Relaxed structures from a DFT study of As on N's site at the threading edge (a-type) dislocation in AlN (P63mc)

They can include metastable forms and reference structures, such as a clean host or a free molecule. Learned potentials proposed many of the starting structures, and made any amorphous part.

The defect in the dipole's cell (Al340AsN339), relaxed in r2SCAN:
680
Lattice="26.4386 0 -0.0002 1.6211 26.9622 -0.0001 0 0 9.9566" pbc="T T T"
Al 23.524 18.892 0.019
Al 20.932 18.966 0.094
Al 24.24 21.945 0.088
Al 20.019 22.026 0.096
N 8.991 9.065 1.819
N 22.22 16.172 1.83
N 18.897 0.202 1.901
N 22.172 0.153 1.9
N 25.479 0.259 1.898
N 2.364 0.426 1.896
N 15.565 0.395 1.899
N 5.682 0.598 1.897
N 12.253 0.581 1.899
N 8.969 0.673 1.899
N 20.557 2.824 1.895
N 23.793 2.829 1.894
N 0.63 2.933 1.895
N 17.307 2.911 1.897
N 3.945 3.103 1.896
N 14 3.095 1.898
N 7.303 3.31 1.899
N 10.649 3.31 1.901
N 18.999 5.522 1.892
N 22.18 5.477 1.89
N 25.368 5.516 1.891
N 2.157 5.642 1.896
N 15.791 5.648 1.897
N 5.451 5.86 1.904
N 12.505 5.873 1.905
N 8.982 6.254 1.931
N 20.659 8.185 1.882
N 23.724 8.175 1.882
N 17.617 8.291 1.883
N 26.78 8.264 1.882
N 3.342 8.456 1.878
N 14.633 8.482 1.88
N 6.219 8.746 1.855
N 11.764 8.765 1.855
N 22.199 10.87 1.873
N 25.188 10.92 1.873
N 19.218 10.956 1.875
N 1.695 11.109 1.875
N 16.284 11.159 1.878
N 4.599 11.365 1.87
N 13.382 11.393 1.871
N 7.493 11.62 1.856
N 10.487 11.629 1.856
N 20.728 13.599 1.865
N 23.687 13.563 1.862
N 17.826 13.839 1.876
N 26.604 13.761 1.87
N 3.069 14.016 1.875
N 14.912 14.059 1.875
N 5.995 14.234 1.869
N 8.989 14.313 1.867
N 11.984 14.251 1.87
N 25.096 16.384 1.856
N 19.361 16.508 1.87
N 1.542 16.674 1.876
N 16.443 16.733 1.877
N 4.482 16.876 1.875
N 13.495 16.904 1.876
N 7.478 16.983 1.875
N 10.497 16.992 1.875
N 23.58 18.973 1.861
N 20.993 19.133 1.941
N 26.37 19.316 1.866
N 18.066 19.389 1.87
N 2.884 19.51 1.877
N 5.913 19.631 1.88
N 15.081 19.553 1.881
N 8.979 19.68 1.88
N 12.045 19.653 1.881
N 20.024 21.981 1.924
N 27.405 22.049 1.889
N 16.875 22.138 1.891
N 4.188 22.214 1.889
N 7.376 22.313 1.888
N 10.546 22.335 1.888
N 13.708 22.275 1.889
N 22.14 24.419 1.907
N 25.519 24.534 1.902
N 2.416 24.723 1.896
N 18.734 24.675 1.902
N 15.441 24.841 1.897
N 5.706 24.884 1.893
N 8.957 24.974 1.894
N 12.19 24.959 1.895
N 24.111 21.802 1.977
Al 18.435 21.169 2.448
Al 18.919 2.013 2.474
Al 22.172 1.965 2.474
Al 25.449 2.057 2.475
Al 2.319 2.217 2.475
Al 15.617 2.188 2.476
Al 5.653 2.4 2.475
Al 12.293 2.385 2.476
Al 8.975 2.486 2.475
Al 20.579 4.622 2.476
Al 23.78 4.627 2.476
Al 0.569 4.725 2.477
Al 17.37 4.71 2.477
Al 3.842 4.889 2.48
Al 14.107 4.885 2.48
Al 7.2 5.099 2.499
Al 10.755 5.102 2.498
Al 19.103 7.317 2.48
Al 22.188 7.271 2.478
Al 25.28 7.309 2.479
Al 1.913 7.43 2.482
Al 16.051 7.441 2.482
Al 4.912 7.624 2.484
Al 13.067 7.638 2.484
Al 7.74 7.93 2.489
Al 10.25 7.943 2.491
Al 20.685 9.973 2.478
Al 23.707 9.962 2.477
Al 17.691 10.086 2.479
Al 26.716 10.055 2.478
Al 3.232 10.251 2.477
Al 14.752 10.283 2.477
Al 6.131 10.52 2.473
Al 11.855 10.539 2.473
Al 8.992 10.763 2.471
Al 22.199 12.645 2.474
Al 19.216 12.739 2.476
Al 25.195 12.696 2.475
Al 1.691 12.901 2.475
Al 16.301 12.959 2.475
Al 4.598 13.152 2.474
Al 13.39 13.182 2.474
Al 7.511 13.37 2.476
Al 10.473 13.379 2.476
Al 23.706 15.317 2.472
Al 20.71 15.362 2.472
Al 26.618 15.543 2.472
Al 17.832 15.639 2.473
Al 3.073 15.808 2.475
Al 14.918 15.853 2.475
Al 6.008 16.007 2.477
Al 11.975 16.025 2.476
Al 8.99 16.082 2.477
Al 22.226 17.879 2.461
Al 25.075 18.149 2.467
Al 19.438 18.313 2.482
Al 1.471 18.468 2.475
Al 16.525 18.532 2.473
Al 4.433 18.66 2.476
Al 13.537 18.69 2.475
Al 7.459 18.763 2.475
Al 10.506 18.772 2.475
Al 22.632 20.506 2.456
Al 25.886 21.051 2.48
Al 2.636 21.283 2.469
Al 15.254 21.339 2.467
Al 5.811 21.412 2.471
Al 12.111 21.439 2.472
Al 8.967 21.465 2.473
Al 23.863 23.632 2.483
Al 20.358 23.698 2.461
Al 27.241 23.831 2.471
Al 17.046 23.925 2.465
Al 4.101 23.999 2.472
Al 7.351 24.102 2.472
Al 10.569 24.126 2.473
Al 13.787 24.066 2.472
Al 22.145 26.26 2.469
Al 25.468 26.342 2.475
Al 2.36 26.513 2.474
Al 18.808 26.457 2.471
Al 15.494 26.637 2.473
Al 5.677 26.677 2.473
Al 8.959 26.773 2.473
Al 12.214 26.76 2.473
N 7.708 7.842 4.341
N 10.281 7.848 4.342
N 8.993 10.733 4.328
N 23.717 15.294 4.347
N 22.232 17.827 4.299
N 25.079 18.121 4.331
N 18.917 2.036 4.387
N 22.173 1.986 4.386
N 25.451 2.081 4.384
N 2.321 2.246 4.385
N 15.615 2.216 4.387
N 5.657 2.427 4.389
N 12.288 2.411 4.391
N 8.975 2.509 4.39
N 20.581 4.636 4.38
N 23.78 4.641 4.38
N 0.566 4.743 4.38
N 17.373 4.725 4.382
N 3.838 4.91 4.385
N 14.112 4.905 4.387
N 7.217 5.132 4.393
N 10.74 5.133 4.394
N 19.108 7.315 4.371
N 22.189 7.273 4.371
N 25.277 7.31 4.371
N 1.899 7.424 4.368
N 16.066 7.431 4.37
N 4.881 7.599 4.362
N 13.099 7.611 4.363
N 20.682 9.965 4.365
N 23.709 9.955 4.365
N 26.722 10.043 4.365
N 17.685 10.07 4.366
N 3.238 10.232 4.364
N 14.747 10.261 4.366
N 6.136 10.492 4.354
N 11.852 10.509 4.354
N 22.198 12.632 4.358
N 19.202 12.719 4.361
N 25.207 12.68 4.359
N 1.708 12.88 4.363
N 16.287 12.936 4.365
N 4.613 13.13 4.362
N 13.377 13.159 4.362
N 7.52 13.35 4.351
N 10.466 13.358 4.351
N 20.696 15.336 4.351
N 26.633 15.521 4.357
N 17.818 15.613 4.363
N 3.086 15.788 4.364
N 14.907 15.832 4.366
N 6.016 15.992 4.362
N 11.967 16.01 4.362
N 8.99 16.07 4.36
N 19.42 18.271 4.355
N 1.467 18.449 4.366
N 16.524 18.514 4.37
N 4.431 18.651 4.369
N 13.535 18.679 4.37
N 7.458 18.759 4.369
N 10.505 18.767 4.369
N 22.65 20.561 4.434
N 25.863 21.054 4.388
N 18.405 21.15 4.37
N 2.623 21.289 4.384
N 15.255 21.338 4.38
N 5.806 21.42 4.379
N 12.112 21.444 4.378
N 8.966 21.472 4.377
N 23.859 23.647 4.392
N 20.372 23.768 4.382
N 17.047 23.944 4.389
N 27.234 23.85 4.387
N 4.098 24.02 4.384
N 7.351 24.12 4.382
N 10.57 24.141 4.382
N 13.788 24.081 4.384
N 22.145 26.285 4.394
N 25.468 26.366 4.389
N 2.36 26.541 4.385
N 18.807 26.494 4.387
N 5.679 26.704 4.386
N 15.491 26.663 4.388
N 8.96 26.795 4.385
N 12.213 26.781 4.386
Al 5.439 5.868 4.939
Al 12.52 5.879 4.939
Al 8.986 6.309 4.86
Al 8.992 9.006 4.941
Al 23.554 18.909 4.921
Al 21.002 19.002 4.926
Al 24.109 21.819 4.905
Al 18.893 0.231 4.964
Al 22.171 0.18 4.963
Al 25.48 0.286 4.962
Al 15.563 0.423 4.965
Al 2.366 0.455 4.963
Al 5.684 0.622 4.961
Al 12.253 0.602 4.962
Al 8.97 0.692 4.96
Al 20.556 2.843 4.963
Al 17.306 2.934 4.962
Al 23.794 2.85 4.962
Al 0.63 2.958 4.961
Al 3.944 3.129 4.959
Al 14.001 3.119 4.96
Al 7.304 3.336 4.953
Al 10.65 3.334 4.954
Al 19.004 5.531 4.961
Al 22.18 5.488 4.962
Al 25.365 5.528 4.96
Al 2.147 5.654 4.956
Al 15.802 5.657 4.956
Al 20.659 8.182 4.965
Al 23.724 8.173 4.964
Al 17.619 8.283 4.965
Al 26.778 8.26 4.964
Al 3.337 8.441 4.964
Al 14.639 8.465 4.964
Al 6.224 8.711 4.955
Al 11.76 8.727 4.955
Al 19.209 10.942 4.966
Al 22.198 10.861 4.966
Al 25.195 10.908 4.966
Al 1.707 11.091 4.965
Al 16.274 11.138 4.964
Al 4.613 11.342 4.962
Al 13.37 11.369 4.963
Al 7.506 11.591 4.96
Al 10.476 11.599 4.96
Al 23.694 13.546 4.967
Al 20.718 13.58 4.966
Al 26.62 13.74 4.964
Al 17.81 13.815 4.963
Al 3.088 13.993 4.963
Al 14.897 14.036 4.964
Al 6.011 14.213 4.964
Al 11.971 14.23 4.964
Al 8.991 14.297 4.962
Al 22.217 16.15 4.973
Al 25.106 16.359 4.964
Al 19.348 16.47 4.967
Al 1.553 16.651 4.964
Al 16.434 16.713 4.965
Al 4.492 16.859 4.967
Al 13.487 16.888 4.967
Al 7.482 16.972 4.966
Al 10.494 16.981 4.966
Al 26.349 19.289 4.976
Al 18.075 19.37 4.982
Al 2.874 19.498 4.971
Al 15.087 19.542 4.97
Al 5.91 19.627 4.968
Al 12.047 19.649 4.968
Al 8.979 19.678 4.967
Al 16.868 22.15 4.975
Al 19.879 22.101 5.023
Al 27.396 22.061 4.971
Al 4.183 22.227 4.967
Al 7.376 22.324 4.966
Al 10.548 22.344 4.966
Al 13.711 22.283 4.967
Al 22.135 24.457 4.974
Al 25.513 24.561 4.967
Al 2.414 24.749 4.964
Al 18.728 24.714 4.975
Al 5.707 24.906 4.964
Al 15.442 24.862 4.966
Al 8.959 24.991 4.963
Al 12.191 24.976 4.964
N 6.219 8.746 6.833
N 11.764 8.765 6.833
N 8.991 9.065 6.797
N 4.598 11.365 6.849
N 13.383 11.393 6.849
N 7.493 11.62 6.834
N 10.487 11.629 6.834
N 20.73 13.606 6.843
N 23.685 13.571 6.841
N 26.603 13.763 6.85
N 5.995 14.234 6.848
N 8.989 14.313 6.846
N 11.984 14.251 6.848
N 22.218 16.203 6.828
N 25.096 16.392 6.842
N 23.576 18.976 6.774
N 20.989 19.149 6.75
N 24.089 21.803 6.796
N 20.037 21.977 6.801
N 18.897 0.2 6.88
N 22.17 0.153 6.878
N 25.478 0.257 6.874
N 2.364 0.425 6.873
N 15.567 0.392 6.877
N 5.682 0.598 6.875
N 12.254 0.58 6.877
N 8.969 0.673 6.877
N 20.556 2.824 6.873
N 23.792 2.828 6.873
N 0.629 2.933 6.873
N 17.307 2.911 6.876
N 3.945 3.102 6.874
N 14 3.094 6.876
N 7.303 3.31 6.878
N 10.65 3.309 6.879
N 18.999 5.522 6.87
N 22.18 5.478 6.868
N 25.368 5.516 6.87
N 2.157 5.642 6.874
N 15.791 5.648 6.876
N 5.451 5.86 6.882
N 12.506 5.873 6.884
N 8.982 6.254 6.91
N 20.659 8.186 6.86
N 23.724 8.175 6.86
N 17.617 8.292 6.861
N 26.78 8.265 6.86
N 3.342 8.456 6.857
N 14.633 8.482 6.858
N 22.199 10.873 6.851
N 25.187 10.923 6.852
N 19.219 10.959 6.853
N 1.695 11.11 6.854
N 16.285 11.16 6.856
N 17.827 13.843 6.854
N 3.069 14.017 6.853
N 14.913 14.059 6.853
N 19.363 16.517 6.853
N 1.541 16.675 6.853
N 16.444 16.735 6.854
N 4.482 16.876 6.854
N 13.495 16.904 6.854
N 7.478 16.983 6.853
N 10.497 16.992 6.853
N 26.361 19.32 6.857
N 18.067 19.396 6.86
N 2.88 19.509 6.857
N 5.912 19.63 6.858
N 15.084 19.553 6.858
N 8.979 19.68 6.859
N 12.046 19.653 6.859
Al 22.516 20.541 6.945
N 27.391 22.046 6.875
N 16.884 22.137 6.872
N 4.183 22.213 6.868
N 7.375 22.313 6.867
N 10.546 22.335 6.867
N 13.711 22.275 6.868
N 22.14 24.413 6.897
N 25.515 24.53 6.879
N 2.415 24.722 6.872
N 18.739 24.665 6.88
N 15.442 24.84 6.874
N 5.705 24.883 6.872
N 8.957 24.973 6.872
N 12.19 24.959 6.873
Al 8.992 10.763 7.449
Al 23.702 15.329 7.449
Al 22.216 17.939 7.43
Al 25.044 18.168 7.437
Al 19.468 18.338 7.428
Al 25.824 21.067 7.415
Al 18.454 21.171 7.438
Al 2.626 21.282 7.444
Al 5.809 21.412 7.449
Al 23.871 23.589 7.436
Al 27.238 23.831 7.446
Al 17.045 23.926 7.449
Al 4.099 23.998 7.449
Al 25.466 26.339 7.447
Al 18.919 2.011 7.454
Al 22.171 1.964 7.453
Al 25.449 2.056 7.452
Al 2.319 2.217 7.453
Al 15.618 2.186 7.455
Al 5.653 2.399 7.453
Al 12.293 2.385 7.454
Al 8.976 2.486 7.453
Al 20.579 4.622 7.455
Al 23.78 4.627 7.454
Al 0.569 4.725 7.455
Al 17.37 4.71 7.456
Al 3.842 4.889 7.458
Al 14.108 4.885 7.458
Al 7.2 5.099 7.478
Al 10.755 5.102 7.477
Al 19.103 7.318 7.458
Al 22.188 7.272 7.457
Al 25.28 7.31 7.457
Al 1.913 7.431 7.46
Al 16.051 7.442 7.46
Al 4.912 7.624 7.462
Al 13.067 7.638 7.462
Al 7.74 7.93 7.467
Al 10.25 7.943 7.469
Al 20.685 9.975 7.456
Al 23.707 9.963 7.455
Al 17.692 10.087 7.457
Al 26.715 10.057 7.457
Al 3.231 10.252 7.455
Al 14.752 10.284 7.455
Al 6.131 10.52 7.451
Al 11.855 10.539 7.451
Al 22.198 12.649 7.452
Al 19.218 12.743 7.454
Al 25.192 12.701 7.453
Al 1.69 12.903 7.453
Al 16.302 12.961 7.453
Al 4.597 13.153 7.452
Al 13.391 13.182 7.453
Al 7.511 13.37 7.454
Al 10.473 13.379 7.454
Al 20.711 15.372 7.45
Al 26.616 15.547 7.45
Al 17.833 15.644 7.451
Al 3.072 15.81 7.453
Al 14.919 15.854 7.453
Al 6.007 16.007 7.455
Al 11.975 16.025 7.455
Al 8.99 16.082 7.455
Al 1.463 18.469 7.454
Al 16.528 18.531 7.455
Al 4.43 18.66 7.454
Al 13.538 18.69 7.454
Al 7.459 18.763 7.454
Al 10.506 18.772 7.454
Al 15.259 21.337 7.451
Al 12.112 21.439 7.451
Al 8.967 21.465 7.451
Al 20.368 23.681 7.452
Al 7.351 24.102 7.45
Al 10.569 24.126 7.451
Al 13.788 24.065 7.451
Al 22.147 26.256 7.453
Al 2.359 26.512 7.45
Al 18.811 26.451 7.456
Al 15.495 26.637 7.452
Al 5.676 26.676 7.451
Al 8.959 26.772 7.451
Al 12.215 26.759 7.451
N 19.108 7.315 9.35
N 22.189 7.273 9.349
N 25.277 7.311 9.349
N 1.9 7.425 9.346
N 16.066 7.431 9.348
N 4.881 7.6 9.34
N 13.099 7.611 9.341
N 7.708 7.843 9.32
N 10.28 7.848 9.321
N 20.682 9.964 9.344
N 23.709 9.955 9.343
N 26.722 10.044 9.343
N 17.684 10.069 9.344
N 3.238 10.233 9.343
N 14.746 10.26 9.344
N 6.136 10.493 9.332
N 11.851 10.509 9.332
N 8.993 10.733 9.306
N 22.197 12.633 9.337
N 19.2 12.717 9.338
N 25.206 12.682 9.336
N 1.706 12.883 9.341
N 16.284 12.934 9.343
N 4.612 13.132 9.34
N 13.376 13.159 9.34
N 7.519 13.35 9.33
N 10.466 13.358 9.33
N 20.688 15.33 9.326
N 23.715 15.297 9.322
N 26.629 15.528 9.335
N 17.809 15.607 9.34
N 3.083 15.791 9.343
N 14.905 15.833 9.344
N 6.015 15.993 9.34
N 11.966 16.01 9.34
N 8.99 16.07 9.339
N 22.196 17.85 9.3
N 25.041 18.144 9.316
N 19.412 18.259 9.327
N 1.454 18.453 9.345
N 16.519 18.514 9.348
N 4.427 18.651 9.347
N 13.534 18.68 9.348
N 7.457 18.759 9.347
N 10.504 18.768 9.347
As 22.15 20.959 9.301
N 18.917 2.034 9.365
N 22.173 1.988 9.364
N 25.455 2.09 9.361
N 2.322 2.248 9.363
N 15.615 2.215 9.365
N 5.658 2.427 9.368
N 12.288 2.411 9.369
N 8.975 2.509 9.369
N 20.581 4.636 9.359
N 23.78 4.643 9.358
N 0.567 4.746 9.358
N 17.373 4.724 9.361
N 3.839 4.912 9.363
N 14.112 4.904 9.365
N 7.217 5.133 9.371
N 10.74 5.133 9.372
N 25.847 21.087 9.369
N 18.434 21.168 9.362
N 2.624 21.289 9.36
N 15.262 21.34 9.36
N 5.806 21.42 9.357
N 12.114 21.444 9.356
N 8.966 21.472 9.355
N 23.928 23.69 9.378
N 20.349 23.769 9.373
N 17.042 23.949 9.367
N 27.247 23.863 9.365
N 4.101 24.021 9.362
N 7.352 24.12 9.36
N 10.57 24.141 9.36
N 13.787 24.082 9.362
N 22.148 26.285 9.374
N 25.481 26.393 9.363
N 2.364 26.547 9.363
N 18.805 26.491 9.368
N 5.68 26.705 9.364
N 15.49 26.663 9.366
N 8.961 26.795 9.364
N 12.213 26.781 9.365
Al 8.986 6.309 9.838
Al 18.891 0.227 9.94
Al 22.173 0.182 9.939
Al 25.488 0.299 9.94
Al 15.564 0.42 9.943
Al 2.368 0.458 9.941
Al 5.685 0.623 9.939
Al 12.253 0.602 9.94
Al 8.97 0.692 9.939
Al 20.556 2.843 9.941
Al 17.306 2.932 9.939
Al 23.794 2.852 9.939
Al 0.632 2.963 9.939
Al 3.945 3.13 9.937
Al 14.001 3.118 9.938
Al 7.304 3.337 9.931
Al 10.65 3.334 9.932
Al 19.003 5.531 9.939
Al 22.18 5.488 9.94
Al 25.365 5.529 9.938
Al 2.148 5.655 9.934
Al 15.801 5.656 9.934
Al 5.439 5.869 9.917
Al 12.52 5.879 9.917
Al 20.659 8.182 9.943
Al 23.724 8.174 9.942
Al 17.619 8.282 9.943
Al 26.778 8.26 9.942
Al 3.337 8.442 9.942
Al 14.639 8.465 9.942
Al 6.224 8.711 9.933
Al 11.76 8.727 9.933
Al 8.992 9.006 9.919
Al 19.209 10.941 9.944
Al 22.198 10.86 9.944
Al 25.195 10.909 9.944
Al 1.706 11.092 9.943
Al 16.273 11.137 9.942
Al 4.612 11.342 9.94
Al 13.37 11.369 9.941
Al 7.506 11.591 9.938
Al 10.476 11.599 9.939
Al 23.693 13.547 9.944
Al 20.715 13.577 9.945
Al 26.619 13.743 9.941
Al 17.807 13.812 9.941
Al 3.087 13.995 9.942
Al 14.896 14.036 9.942
Al 6.011 14.213 9.942
Al 11.971 14.231 9.942
Al 8.99 14.297 9.941
Al 22.21 16.145 9.933
Al 25.1 16.364 9.936
Al 19.337 16.461 9.936
Al 1.551 16.654 9.943
Al 16.431 16.713 9.944
Al 4.491 16.859 9.945
Al 13.486 16.888 9.945
Al 7.481 16.972 9.944
Al 10.494 16.981 9.944
Al 26.335 19.302 9.943
Al 18.072 19.379 9.944
Al 2.869 19.498 9.948
Al 15.086 19.544 9.948
Al 5.909 19.627 9.946
Al 12.047 19.649 9.946
Al 8.978 19.679 9.945
Al 27.411 22.072 9.941
Al 4.185 22.228 9.944
Al 16.892 22.151 9.947
Al 7.376 22.324 9.944
Al 10.549 22.344 9.944
Al 13.716 22.283 9.945
Al 22.135 24.448 9.94
Al 25.542 24.604 9.94
Al 18.735 24.696 9.949
Al 2.422 24.756 9.943
Al 5.709 24.907 9.942
Al 15.443 24.861 9.944
Al 8.96 24.991 9.942
Al 12.191 24.975 9.942
